Computed values

Calculations on an O atom (bonded to 2 Ga and 1 Zn at 1.85 to 1.95 Å) in amorphous InGaZnO4 (cooled at 270 K/ps) (defect-free, quenched sample 1) with HSE06 on r2SCAN geometries (remark: such values missed their lab check; a learned potential made the glass) yield a ¹⁷O quadrupole coupling C_Q (eQV_zz/h) of 6.00 MHz.